{"formula": "pristine W(110)", "case": "reaction [C4H9S]* + HfCl4 → Cl* + [C4H9S]HfCl3* at a full inhibitor layer of butanethiol (bound by BuSH → C4H9S* + ½ H2; 6.1 per nm²), less one molecule per cell,, 1.48 nm² supercell", "xc": "rev-vdW-DF2//r2SCAN+rVV10", "remark": "not checked against measurements; the reference layer relaxed to a lower form", "E(adsorbed products) − E(separated reactants) [eV]": -0.90, "overall reaction energy, separated reactants to separated products [eV]": 1.56}
{"formula": "amorphous Si3N4 with 4.3 NH2 and 4.3 NH per nm²", "case": "reaction [C6H5O]* + MoCl5 → Cl* + [C6H5O]MoCl4 at a full inhibitor layer of phenol (bound by phenol → C6H5O* + H*; 1.7 per nm²), 1.16 nm² cell", "xc": "HSE06-D3(BJ)//r2SCAN+rVV10", "remark": "not checked against measurements; its edge-sharing tetrahedra may be unusually reactive; one patch of a glass that a learned potential made; the slab has a lower form", "overall reaction energy, separated reactants to separated products [eV]": 0.15}
{"formula": "native oxide of molybdenum, modeled as amorphous MoO₃ with 4.1 OH per nm²", "case": "reaction O-H* + Ru(EtCp)2 → O-Ru(EtCp)* + EtCpH (Ru(EtCp)2 = bis(ethylcyclopentadienyl)ruthenium) at a full inhibitor layer of pyridine (bound by pyridine → C5H4N* + H*; 2.0 per nm²), less one molecule per cell,, 1.46 nm² supercell", "xc": "r2SCAN+rVV10", "remark": "not checked against measurements; one patch of a glass that a learned potential made", "overall reaction energy, separated reactants to separated products [eV]": 1.15}
{"formula": "pristine Cu(111)", "case": "reaction Ta(NtBu)(NMe2)3 → C10H26N4Ta* + H* (by C-H scission; Ta(NtBu)(NMe2)3 = (tert-butylimido)tris(dimethylamido)tantalum) at a full inhibitor layer of butanethiol (bound by BuSH → C4H9S* + ½ H2; 6.1 per nm²), less one molecule per cell,, 1.48 nm² supercell", "xc": "r2SCAN+rVV10", "remark": "not checked against measurements; a product has no bond to the surface, and might desorb; a surface atom is drawn up, over an unknown barrier", "E(adsorbed products) − E(separated reactants) [eV]": 1.20}